(001)-oriented intermetallic PdHg surface (space group P213, #198), 7.8 Å thick film by r²SCAN+D3(BJ)-ATM+SOC → mean density of states in a window of roughly ±0.2 eV centred on EF 0.355 states/eV per atom
(001)-oriented intermetallic MoNi2 surface (space group Cmcm, #63), 10.4 Å thick film by WC → mean density of states in a window of roughly ±0.2 eV centred on EF 0.795 states/eV per atom
intermetallic BaAg2Al2 (space group P4/nmm, #129) by HSE06 → mean density of states in a window of roughly ±0.2 eV centred on EF 0.552 states/eV per atom
intermetallic FePt5Zn4 (space group P4/mmm, #123) by PBEsol → mean density of states in a window of roughly ±0.2 eV centred on EF 0.371 states/eV per atom, spin polarization ratio near the Fermi energy -32.12 %, modulus of rigidity (Hill average) 77.82 GPa, VRH-averaged elastic modulus E 207.6 GPa, C11 345.2 GPa, C12 111.8 GPa
intermetallic Mn3Fe2Co2 (space group R3m, #160) by HSE06 → mean density of states in a window of roughly ±0.2 eV centred on EF 0.894 states/eV per atom
(100)-oriented intermetallic Sc2Cu2In surface (space group P4/mbm, #127), 14.3 Å thick film by LDA → mean density of states in a window of roughly ±0.2 eV centred on EF 0.894 states/eV per atom
intermetallic Ba3Ga2, film, in (110) orientation,, around 12 angstroms thick, outermost barium swapped out for europium by PBEsol → mean density of states in a window of roughly ±0.2 eV centred on EF 0.953 states/eV per atom, spin polarization ratio near the Fermi energy 11.50 %, largest local magnetic moment (spin contribution) 6.954 Bohr magnetons
Ti3Mo (space group Imma) by r2SCAN → mean density of states in a window of roughly ±0.2 eV centred on EF 1.228 states/eV per atom